formula	space group	system	functional	result
tetragonal Sr$_{2}$RuRhGe$_{2}$	P-4m2	-	r2SCAN	unsigned quadrupole coupling constant (QCC) of Ru 21.1 MHz; highest zero-field quadrupole resonance frequency of the Ru nuclei 6.32 MHz; V$_{zz}$ at the Rh nucleus 3.35 ×10²¹ V/m²; EFG asymmetry parameter η at the Rh site 0.00; V$_{zz}$ at the Ge nucleus -2.02 ×10²¹ V/m²; EFG asymmetry parameter η at the Ge site 0.07
PdHfF6	R-3	-	r2SCAN	mean Bader atomic volume of palladium 14.9 Å3; mean Bader atomic volume of hafnium 9.8 Å3; mean Bader atomic volume of fluorine 15.8 Å3
tetragonal La$_{2}$Pt$_{4}$SnSb$_{3}$	P-4m2	-	r2SCAN	V$_{zz}$ at the La nucleus -2.12 ×10²¹ V/m²; EFG asymmetry parameter η at the La site 0.88; unsigned quadrupole coupling constant (QCC) of La 10.5 MHz; highest zero-field quadrupole resonance frequency of the La nuclei 2.07 MHz; V$_{zz}$ at the Sn nucleus -13.8 ×10²¹ V/m²; EFG asymmetry parameter η at the Sn site 0.00
Rb3Y2UTe6	C2/m	-	r2SCAN+rVV10 shifted to the HSE06 gap	theoretical offset of the absorption onset above the band gap 0.06 eV; energy at which direct absorption first reaches 10 per micrometre 3.54 eV; direct optical absorption coefficient α at λ = 589 nm 2.8 per μm; maximum theoretical PV efficiency for a 0.5-micrometer-thick absorber (direct absorption only) 27.4 %
Na3PtPu3S8	R-3m	-	HSE06	theoretical smallest direct gap 1.63 eV
rhombohedral Al$_{7}$Te$_{10}$	R32	-	r2SCAN+rVV10	effective mass of electrons 0.96 m_e
trigonal CaTiRuO$_{6}$	P-3	-	r2SCAN	V$_{zz}$ at the Ti nucleus 1.84 ×10²¹ V/m²; EFG asymmetry parameter η at the Ti site 0.00; unsigned quadrupole coupling constant (QCC) of Ti 11.0 MHz; highest zero-field quadrupole resonance frequency of the Ti nuclei 2.36 MHz; V$_{zz}$ at the Ru nucleus -1.80 ×10²¹ V/m²; EFG asymmetry parameter η at the Ru site 0.00
MgSb	Pbca	-	r2SCAN + spin-orbit coupling	valence-band spin splitting 0.00 meV; valence-band spin-splitting strength α$_{v}$ 0.00 eV Å; conduction band spin-splitting energy 0.00 meV; SOC-induced spin-splitting parameter α (conduction band) 0.00 eV Å
tetragonal Zr$_{2}$Fe	-	-	r2SCAN	real part of the dielectric constant at a wavelength of 633 nm -5.1; dielectric loss factor ε″ at 633 nm wavelength 22
orthorhombic Sc$_{5}$Hf$_{5}$Sn$_{6}$	Amm2	119Sn Mössbauer effect	r2SCAN	mean IS (vs. CaSnO$_{3}$ or SnO$_{2}$) 1.70 mm/s
C6H14Cl3N2NaO8	P-1	-	r2SCAN+rVV10	m$_{e}$* along [110] 3.4 m_e; m$_{e}$* (16° from [1−10]) 6.1 m_e
hexagonal La$_{3}$PdSn$_{3}$Ge$_{2}$	P-62m	-	r2SCAN	Ge 4p PDOS per atom integrated over occupied states 2.7; mean energy of the filled germanium 4p states measured from the Fermi level -2.45 eV